AgHg2InS4 [I-42m], +2% uniaxial strain along [001]; DFT (r2SCAN); mean lateral strain ε_lat -0.866 %